gas-phase dissociative ionization e⁻ + SnMe3(acac) → SnMe2(acac)⁺ + CH3 + 2 e⁻, acac: acetylacetonato by ωB97M-V//ωB97X-D3(BJ) (remark: not checked against measurements) -> thermochemical threshold energy at 0 K 7.75 eV
rearranged form of amorphous SiO2 with F, one impact of a neutral 5 eV Cl atom, incident along the normal, aimed at a point 0.1 Å from the highest Si atom, on a line that passes 0.89 Å from F 0.8 Å above the top and 0.10 Å from Si 0.4 Å below the top, slab at 0 K by r²SCAN molecular dynamics (remark: not checked against measurements; one trajectory, not a mean; a learned potential made the glass) -> kinetic energy of the reflected Cl 0.89 eV, share of its energy that the reflected Cl keeps 17.7 %, exit angle of the reflected Cl (from the normal) 24 degrees, scattering angle of the reflected Cl (from its incident direction) 156 degrees
gallium monophosphide, substitutional W on the Ga site, global-minimum configuration found for each charge state by r2SCAN meta-GGA (remark: not checked against measurements) -> transition level above valence band (+1/0) 0.82 eV, pressure coefficient of the transition level's height above the valence band (+1/0) -15 meV/GPa, pressure coefficient of the transition level's depth below the conduction band (+1/0) -5 meV/GPa
clean α-MoO3(010) surface, ligand transfer O* + COCl2 → O-COCl* + Cl*, which hands Cl to a top Mo atom (originally bonded to 6 O), 1.29 nm² supercell by r²SCAN+rVV10 (remark: not checked against measurements; the slab may be too thin) -> activation barrier (from the adsorbed state) 1.71 eV, transition-state energy (relative to the separated reactants) 1.35 eV, reverse barrier 1.05 eV, overall barrier (largest rise from any state to a later one) 1.71 eV
clean (100) surface of TiN, reaction BuCCH → C6H10* (in which its C bonds to the surface's N; BuCCH = 1-hexyne), 1.16 nm² slab cell, gas phase at 10 Pa by transition-state theory on r²SCAN+rVV10 (remark: this method missed its lab check on sticking probabilities; the product can fall back, so it assumes a further step that takes 1 s; with estimated vibrations) -> log10 of the net rate per site in s⁻¹, ignoring competing reactions (150 °C) -1.6, log10 of the net rate per site in s⁻¹, ignoring competing reactions (250 °C) -3.9, log10 of the net rate per site in s⁻¹, ignoring competing reactions (350 °C) -5.4, log10 of the net rate per site in s⁻¹, ignoring competing reactions (450 °C) -6.5
isolated system of one neutral oxygen atom and one neutral platinum atom, lowest state found, a positive value means Pt is the positive end of the dipole by scalar-relativistic r²SCAN -> dipole moment (1.1 Å apart) -1.74 D, dipole moment (1.2 Å apart) -0.82 D, dipole moment (1.3 Å apart) 0.04 D, dipole moment (1.4 Å apart) 0.78 D, dipole moment (1.5 Å apart) 1.39 D
lone ruthenium atom on copper (100) carrying 25% of a monolayer of iodine by r²SCAN+rVV10 (remark: this method missed its lab check on metal adatoms; the added element's arrangement is assumed) -> adsorption energy from the free atom (negative if bound) -4.095 eV
amorphous InGaZnO4, O atom (bonded to 1 In, 1 Ga and 2 Zn; 2.64 Å from the defect) at an O vacancy (charge +2; the missing O was bonded to 1 In and 2 Ga; nearest metals In at 2.1 Å, Ga at 2.6 Å, Ga at 2.7 Å, Ga at 2.8 Å and Zn at 3.0 Å) by LAK on r²SCAN geometries (remark: such values missed their lab check; a learned potential made the glass; includes a lasting rearrangement of the glass) -> quadrupole coupling C_Q of ¹⁷O 2.09 MHz
splitting of the Ge–H bond in GeH(GeH3)2–H (a cluster mimicking Ge) on reaction with HF under aqueous conditions, 6 more waters included explicitly, 1 mol dm⁻³ etchant, proceeds directly with no adduct by r²SCAN-D4/SMD//B3LYP-D4 (remark: this method missed its lab check) -> Gibbs energy of the reactant complex relative to the separated reactants (25 °C) 29.3 kJ/mol, Gibbs energy of the transition state relative to the separated reactants (Ge-F forms, Ge-H breaks and H transfer, 25 °C) 122.9 kJ/mol, Gibbs energy of the product complex relative to the separated reactants (25 °C) 28.0 kJ/mol
bare Ru(0001), reaction [C2H5O]* + Ru(EtCp)2 → EtCp* + [C2H5O]Ru(EtCp) (Ru(EtCp)2 = bis(ethylcyclopentadienyl)ruthenium) at a full inhibitor layer of ethanol (bound by EtOH → C2H5O* + ½ H2; 5.7 per nm²), less one molecule per cell,, 1.57 nm² cell, gas at 10 Pa by transition-state theory on rev-vdW-DF2//r²SCAN+rVV10 (remark: not checked against measurements; from a constrained structure, not a true saddle; with estimated vibrations) -> log10 of the rate constant of the reaction from the adsorbed state in s⁻¹ (250 °C) -15.0
dissociative electron ionisation of isolated Ta(SiCl3)Cl4 (products: TaCl4, SiCl3⁺, 2 e⁻) by B2GP-PLYP-D3(BJ)//ωB97X-D3(BJ) (remark: not checked against measurements) -> thermochemical threshold energy at 0 K 10.03 eV
dissociation step cyclo[CH2CHCHCHCHCH]_ads → C6H6_ads + H_ads on the Mo(321) slab by optB88-vdW//rev-vdW-DF2 (remark: not checked against measurements) -> reaction energy (each species adsorbed separately) -0.69 eV
polar orthorhombic (Pca21) Hf0.5Zr0.5O2 with Lu on 6.25% of the cation sites and compensating vacancies on 1.56% of the O sites, zero stress, single Hf15Zr15Lu2O63 SQS, homogeneous polarization switching via Pbcm, O ions crossing the cation planes by DFT (PBEsol) (remark: the same calculation in r2SCAN+rVV10 missed its lab check; real films switch at far lower fields) -> intrinsic coercive field from the path's steepest slope (forward) 17.7 MV/cm, intrinsic coercive field from the path's steepest slope (backward) 16.5 MV/cm
one Li atom on free-standing monolayer 1H-WS2 with two neighbouring S vacancies in the upper face by RPBE on r²SCAN+rVV10 geometries (remark: the same calculation in r2SCAN+rVV10 missed its lab check) -> binding energy (at its deepest site, against the free atom, positive if bound) 2.08 eV, energy relative to the free atom (at the transition state for passing through) 3.16 eV, energy relative to an adatom on the pristine sheet (at its deepest site) -1.14 eV, energy relative to an adatom on the pristine sheet (at the transition state for passing through) 4.11 eV
a-In2O3:F_i, mean across sites, E_F at CBM, reservoir ½F2 by HSE06 hybrid DFT (remark: a learned potential made the glass; not checked against measurements) -> formation energy (charge -1) -2.74 eV
hafnium zirconate in No. 7, substitutional Pt on the Hf site, spin state with total moment 1 μB for defect charge -1 and 0 μB for defect charge -2, metastable form of the defect at charge -1 by r2SCAN meta-GGA (remark: such barriers missed their lab check, and real ones can be far lower) -> classical capture barrier from the configuration-coordinate curves (electron capture at charge -1) 0.73 eV, Marcus capture barrier (electron capture at charge -1) 0.99 eV